Computed values

formula; case; functional; remark; areal density of contacts between oxygen in the film and zirconium in the electrode [per nm²]; min. contact length (film O to electrode Zr) [Å]; mean interfacial bond length between film O and electrode Zr [Å]
hexagonal wurtzite ZnO(0001) slab between the Zr-terminated (111) surfaces of two ZrN electrodes shorted together; 8 cation planes thick, rock-salt ZrN strained to fit the film, single domain, at the interface that the polarization points toward; r2SCAN+rVV10; "not checked against measurements; an interface reacted; the film reconstructed here"; 33.3; 2.19; 2.19